Calculated properties

Q: What does r²SCAN+rVV10 give for F-43m GaN(110) on Fd-3m Ge(110)?
A: The interface separation energy is 1.81 J/m², the minimum atom–atom distance between film and substrate is 1.94 angstrom and the interfacial dipole energy is -0.49 eV.

Task: estimate the r²SCAN+rVV10 result for beryllium selenide (110) deposited on PtGeSe(010).
Answer: interface separation energy 0.25 J/m², minimum atom–atom distance between film and substrate 2.20 angstrom and interfacial dipole energy -0.39 eV